Calculated properties

formula	symmetry	system	functional	remark	result
the aqueous cleavage of the Si-Si bond of Si(OH)3-SiH2OH (a cluster model of silicon) by F⁻	-	3 further explicit waters, etchant at 1 mol/L, associative path	ωB97M-V/SMD//B3LYP-D4	this method missed its lab check	ΔG(INT1, adduct) at 25 °C relative to separated reactants 18.4 kJ mol⁻¹; Gibbs free energy of TS3 (H transfer) relative to the separated reactants at 25 °C 28.8 kJ mol⁻¹
F:MgZnO2 (Pmc2₁) at [F] = 6.6×10²⁰ cm⁻³, i.e. 1.56% of the O sites	-	ordered alloy, periodic array of neutral dopants, site beside 2 Mg and 2 Zn, at the undoped r2SCAN lattice, site symmetry m, no spin-orbit coupling	TASK on r2SCAN geometries	not checked against measurements; another form is close in energy, and other methods may prefer it	E_F − E_C (rigid-band approximation, undoped host at the same electron concentration) 0.687 eV; density of states at the Fermi energy for a rigid-band model of the pristine host with equal electron density 1.6e+21 per eV per cm³
Hf(CH3O)(MeCp) adsorbed on Si-terminated HfSi(210) (axes b < c < a)	-	-	r2SCAN+rVV10//rev-vdW-DF2	the same calculation in rev-vdW-DF2 missed its lab check	ΔE_form (ref. Hf(s), CH4(g), H2O(g), H2(g)) 4.06 eV
clean monoclinic ZrO2(001) slab	-	C atom (in C2H5O; bonded to 3 H and C) of reacted EtOH (split into C2H5O (on Zr) and H (on O)), adsorbed at an areal density of 0.93/nm²	r2SCAN ΔSCF on r2SCAN+rVV10 geometries	not checked against measurements; the surface is metastable, as it has a lower form; other products may be lower	C 1s CLS vs. C bonded to 3 H and C in gas-phase ethanol -0.68 eV; initial-state part of the C 1s shift (relative to C bonded to 3 H and C in gaseous EtOH) 0.58 eV; final-state (screening) part of the C 1s shift (relative to C bonded to 3 H and C in gaseous EtOH) -1.26 eV
indium gallium zinc oxide (InGaZnO4)	P2/m	N-Zn pair (N_O–Zn_Ga), ordered cation arrangement, at the O site with 2 Ga and 2 Zn nearest neighbours, mean distance 1.99 Å, net magnetization 2 μB in charge state +2 and 1 μB in charge state +1, metastable structure in charge state +1	DFT-r2SCAN	one charge is never the lowest (negative U); such values missed their lab check	E_rel (q = +2, from the q = +1 geometry) 1.06 eV; HR factor, q = +2, starting at the q = +1 geometry 32; effective phonon energy at charge +2, +2/+1 configuration coordinate 28 meV; effective phonon energy at charge +1, +2/+1 configuration coordinate 28 meV
gas-phase dissociative electron attachment e⁻ + SiMe3(hfac) → SiMe2(hfac) + CH3⁻	-	hfac: hexafluoroacetylacetonato	PBE0-D3(BJ)//ωB97X-D3(BJ)	not checked against measurements	thermochemical reaction threshold ΔE(0 K) 1.44 eV
cobalt metal (Co)	Fm-3m	interstitial Br (Br_i) diffusion, ferromagnetic, on the way Br takes a site of Co and pushes that atom out, at the highest saddle for diffusion in three dimensions, Br next to 12 Co, host Co displaced off the lattice sites	RPBE	-	partial charge on bromine from Bader analysis -0.47 e; Bader atomic volume of bromine 16.0 Å3; magnetic moment on the Br atom 0.11 Bohr magnetons; total magnetic moment difference M_defect − M_perfect -1.7 Bohr magnetons
bare wurtzite ZnO(10-10)	-	ordered monolayer of the thiol C2H6S (R-SH → RS* + H*, R = ethyl, H* on a surface anion), 2.98 molecules per nm², 1 per cell	rev-vdW-DF2	this kind of calculation missed its lab check	ML thickness (top atom of uncoated substrate to top atom of film, leaving out H) 3.6 Å
theta-Al2O3	C2/m	Hf on Al's site next to Mg on Al's site, charge -1, spin 1/2, on the Al site with 6 O at a mean 1.93 Å and the Al site with 6 O at a mean 1.93 Å, about C1 symmetry, nucleus: Al with 4 O at 1.75 to 1.79 Å, 3.0 Å from the atom with the most spin	r2SCAN on HSE06 geometries	the isotropic part lacks core polarization	²⁷Al isotropic hyperfine coupling constant 20.0 MHz; ²⁷Al anisotropic hyperfine constant b (A∥ = a + 2b) 6.14 MHz
amorphous In-Ga mixed oxide with a molar In-to-Ga ratio of 3:1	-	O atom (bonded to 3 In and 1 Ga; 2.90 Å from the defect) at an O vacancy (charge +2; the missing O was bonded to 3 In and 1 Ga; nearest metals In at 1.9 Å, In at 2.2 Å, Ga at 2.4 Å, In at 2.6 Å and In at 3.3 Å)	HSE06 on r2SCAN geometries	such values missed their lab check; a learned potential made the glass; the sign means little, as η is near 1	electric quadrupole coupling constant C_Q of the O-17 nucleus -1.87 MHz
the reaction Al(CH3)3* → Al(CH3)2* + CH3* on Al/Ru-terminated RuAl(110)	-	-	rev-vdW-DF2	this method puts whole depositions too far uphill	ΔE of reaction with adsorbates at infinite separation -0.37 eV
TiN(111) with a full NH adlayer extending the nitrogen sublattice	-	F atom (in F4S, which has no bond to the surface; bonded to S; accepting an H bond from N; one of 2 alike) of reacted SF6 (split into F4S (with no bond to the surface) and 2 × F (on Ti)), adsorbed at an areal density of 1.08/nm²	r2SCAN on r2SCAN+rVV10 geometries	an idealized termination; other products may be lower; a charge-transfer final state, so the main line may lie higher	Bader charge on core-ionised F, counting the hole's positive charge 0.01 e; screening electrons gained by the adsorbate with the core hole (Bader count, which overstates charge transfer) 0.60
isolated W atom dissolved in a-SiOₓ of composition x = 1.5	-	averaged over the lowest-energy site in each cell	r2SCAN+rVV10 on r2SCAN geometries	not checked against measurements; the glass is a bond-switching model; charge or spin leaves the guest in some cells; inside a band	(3+/2+) defect level above the top of the valence band -1.14 eV
a-In–Ga–Zn–O with cation ratio In:Ga:Zn = 2:1:3	-	O atom (bonded to 2 Ga and 1 Zn; 3.97 Å from the defect) at an O vacancy holding one H (charge +1; as H on metal; the missing O was bonded to 1 Ga and 3 Zn; nearest metals Zn at 1.8 Å, Zn at 2.0 Å, Zn at 2.3 Å, Ga at 2.9 Å and Zn at 3.4 Å)	HSE06 on r2SCAN geometries	such values missed their lab check; a learned potential made the glass	electric quadrupole coupling constant C_Q of the O-17 nucleus 5.06 MHz
antipolar orthorhombic (Pbca) ZrO2 with Sn on 6.25% of the cation sites	-	clamped to the polar phase's (111) plane at 0% biaxial strain, in its own lowest orientation, one quasi-random Zr30Sn2O64 cell	r2SCAN+rVV10	-	cell volume per cation 33.71 Å3; σ_∥ (mean in-plane stress, tensile positive) 1.3 GPa
(101) surface of α-cristobalite SiO2 with 4.9 Q³ silanols/nm²	-	band of the Si-O stretch of O bonded to Hf and Si (mixed with the Hf-O stretch of O bonded to Hf and Si; one mode per cell) at the reacting site after the step O-HfCl(OH)2* + H2O → O-Hf(OH)3* + HCl (earlier: HfCl4 binds at O-H and loses Cl as HCl, then H2O replaces the grafted group's Cl with OH, releasing HCl (twice)), lateral cell size 1.6 nm²	DFT-PBEsol	the product may have lower forms	bond length averaged over the stretching bonds 1.619 Å
GaN with dual cation substitution by Ca (8.33%) and Si (8.33%) in the layered-hexagonal (h-BN-type) phase, layers held planar	-	epitaxially strained to the (0001) plane of the wurtzite phase at +2% biaxial strain, single Ga40Ca4Si4N48 SQS	r2SCAN+rVV10	-	effective coordination number of Ga 3.3; mean Ga bond length 1.898 Å; effective coordination number of Ca 4.3; mean Ca bond length 2.198 Å; effective coordination number of Si 3.8; mean Si bond length 1.789 Å
S on O's site near the interface of amorphous HfO2 on monolayer WS2	-	0.7 Å into the amorphous HfO2 from interface 1, at a site bonded to 2 Hf, Fermi level at the VBM of monolayer WS2, against orthorhombic S8 and O2 molecules	r2SCAN+rVV10	one site in one model; not checked against measurements	defect formation energy in charge state +1 2.59 eV; defect formation energy in charge state 0 2.79 eV
molybdenum monophosphide (MoP)	P-6m2	unsupported (11-20) film with a thickness of 0.65 nm, made, slab of 4 atomic layers, ordered F adlayer (5.6 atoms/nm²) on the top surface	PBEsol on rescaled r2SCAN geometries	this method missed its lab check on elements' work functions	WF (avg. of top and bottom faces) 5.32 eV
amorphous Ga-Zn mixed oxide with a molar Ga-to-Zn ratio of 1:5	-	Ga atom (bonded to 4 O; 3.87 Å from the defect) at interstitial H (charge -1; as H on metal; nearest metals Zn at 1.5 Å, Zn at 2.0 Å, Zn at 2.7 Å, Zn at 2.8 Å and Zn at 3.0 Å)	DFT-r2SCAN	such values missed their lab check; a learned potential made the glass; usually not the lowest form at this charge; the sign means little, as η is near 1	⁷¹Ga quadrupolar coupling constant C_Q 13.7 MHz; quadrupolar asymmetry parameter η_Q 0.92
amorphous In-Zn oxide (In:Zn = 5:1)	-	Zn atom (bonded to 4 O; 2.36 Å from the defect) at two interstitial H from a split H2 (charge 0; as one H on metal and a hydroxyl; the metals nearest to either H are In at 1.8 Å, Zn at 2.3 Å, Zn at 2.4 Å, In at 2.8 Å and In at 2.8 Å)	HSE06 on r2SCAN geometries	such values missed their lab check; a learned potential made the glass	C_Q (e²qQ/h) of ⁶⁷Zn -30.0 MHz
Rh(100) slab, initially bare, with F surface coverage of 20.9 atoms per square nanometre	-	removal of one surface atom as RhF3(g), lateral cell area of 1.15 nm²	rev-vdW-DF2//r2SCAN+rVV10	not checked against measurements; a rebuilt layer, which a real surface needn't reach; an upper bound; its electronic state is in doubt; r2SCAN+rVV10's magnetism here may be an artefact	E_removal (easiest site found, any ligands from the surface) 3.73 eV
gaseous LaC14H19O in the saturated vapor over solid La2(OtBu)2(C5H5)4	-	molecular crystal, space group P21/c, 2 formula units per primitive cell, hypothetical packing copied from the Er analogue	r2SCAN+rVV10//rev-vdW-DF2	the same calculation in rev-vdW-DF2 missed its lab check on differences between like compounds; melting and decomposition are ignored; a very soft mode may overstate the entropy and pressure	mol. frac. at temp. where VP is 1 Torr 0.29
a-In–Ga–Zn–O with cation ratio In:Ga:Zn = 10:1:1	-	In atom (bonded to 5 O at 2.04 to 2.32 Å), quenched structure 6, no defects	HSE06 on r2SCAN geometries	such values missed their lab check, which had only other elements; a learned potential made the glass	nuclear quadrupole interaction constant C_Q(¹¹⁵In) -205 MHz
reaction Ru(C2H5)Cp(CO)2* → Ru(C2H5)Cp(CO)* + CO* on Ru(10-15) precovered with 8.9 O per nm²	-	simulation cell of 1.69 nm² in the surface plane	optB88-vdW//rev-vdW-DF2	the same calculation in rev-vdW-DF2 missed its lab check on clean surfaces' barriers; the layer has a lower arrangement that the search missed; the barrier may be too high, as the path starts above the reactants' lowest state; the layer rearranges into a higher form than its reference, and a lower one may exist; the search may have missed a lower arrangement of the layer	E_TS − E(gas-phase reactant) -1.43 eV
gallium mononitride (GaN)	-	B-Ca pair (B_Ga–Ca_Ga), charge 0, spin 1/2, about Cs symmetry, nucleus: B with 3 N at 1.45 to 1.54 Å, part of the defect, 2.9 Å from the atom with the most spin	DD-PBE0 on HSE06 geometries	-	isotropic ¹¹B hyperfine coupling constant 0.05 MHz; b(¹¹B) (A∥ = a + 2b) 0.59 MHz; ¹¹B quadrupolar coupling constant C_Q 3.32 MHz; net unpaired spin inside the atomic Voronoi polyhedron -0.001 electrons
tantalum(III) nitride (TaN)	P-62m	decohesion between adjacent (0001) planes, ε-phase structure, cut dividing one atomic plane's atoms between the two faces, terminations N versus mixed Ta/N	DFT-r2SCAN	r2SCAN probably overstates the clean faces' magnetism; this cut was chosen for its relaxed work, and a flat one may break fewer bonds	unrelaxed E_sep (opening δ = 1.05 Å) 5.239 J m⁻²; unrelaxed E_sep (opening δ = 1.4 Å) 6.268 J m⁻²; unrelaxed E_sep (opening δ = 1.9 Å) 7.046 J m⁻²; unrelaxed E_sep (opening δ = 2.6 Å) 7.703 J m⁻²; unrelaxed E_sep (opening δ = 3.6 Å) 8.077 J m⁻²; ideal work of separation (rigid, fully separated) 8.276 J m⁻²
H-transfer step from adsorbed CH3 to the Ir(100) surface, CH3* → CH2* + H*	-	-	rev-vdW-DF2	this method missed its lab check	reaction barrier measured from the adsorbed reactant 0.13 eV
monoclinic HfO2	P21/c	Ca on Hf's site next to S on O's site, charge +1, spin 1/2, on the O site with 3 Hf at a mean 2.08 Å, about C1 symmetry, nucleus: S with 1 O at 1.64 Å, 2 Hf at 2.50 to 2.60 Å and 1 Ca at 2.68 Å, part of the defect and with the most spin	PBEsol on HSE06 geometries	this charge is never the stable one	net unpaired spin inside the atomic Voronoi polyhedron 0.437 electrons
clean Si(111)-2×2 adatom surface	-	neutral Pb atom on Si's site, 1.54 nm² slab cell	r2SCAN+rVV10	-	mean length of the Pb atom's bonds to the host (in an adatom's place) 2.85 Å; mean length of the Pb atom's bonds to the host (in the top atomic layer (a site that bears an adatom)) 2.72 Å; mean lead–host bond length at a threefold site in the top atomic layer 2.70 Å; mean Pb–host bond length d_avg at a site in the second atomic layer 2.65 Å; mean Pb–host bond distance with Pb in the 3rd atomic layer 2.62 Å; mean Pb-host bond distance (Pb in the 6th atomic layer) 2.58 Å
reaction Mo(CH2CHCH2)Cp(CO)2* + O* → Mo(CH2CHCH2)Cp(CO)* + CO2* on Mo(321) precovered with 10.8 O per nm²	-	simulation cell of 1.67 nm² in the surface plane	harmonic transition-state theory on rev-vdW-DF2	this method missed its lab check on clean surfaces' barriers; an adsorbed state may be short-lived; it may split as it lands; the barrier may be far too high, as the path may not begin at the reactant's lowest pose; the layer rearranges into a higher form than its reference, and a lower one may exist; only an estimate, as no saddle converged; may be too fast, as any rise to the separated fragments isn't counted	lg(k_f/s⁻¹) at 200 °C, site-normalised, unit coverages -13.9; lg(k_f/s⁻¹) at 300 °C, site-normalised, unit coverages -9.4; lg(k_f/s⁻¹) at 400 °C, site-normalised, unit coverages -6.3
Pb on Te's site in free-standing monolayer 2H-MoTe2	-	-	dielectric-dependent range-separated hybrid r2SCAN	such values missed their lab check	(+/0) defect level above the top of the valence band 0.36 eV; (+/0) defect level below the bottom of the conduction band 1.54 eV; CTL (+1/0) w.r.t. vacuum -5.04 eV; (0/-) defect level above the top of the valence band 1.25 eV; (0/-) defect level below the bottom of the conduction band 0.65 eV; CTL (0/-1) w.r.t. vacuum -4.15 eV